Q: What does r²SCAN+U give for Fe2Si2O7 in C2/m?
A: The B0 is 186 GPa.

Task: estimate the r²SCAN+rVV10 result for KSr2Cr4P4 in I4mm.
Answer: B0 25 GPa